HISS predicts that PdPtAgGa in I4/mmm (biaxially strained by +2% in the (001) plane) has a density of states within about 0.2 eV of the Fermi level of 0.215 states/eV per atom, an energy relative to the unstrained cell of 5.797 meV/atom and a mean in-plane stress, positive in tension of 3.179 GPa.
HSE12+SOC predicts that NbVN in P4/nmm has a density of states within about 0.2 eV of the Fermi level of 0.285 states/eV per atom.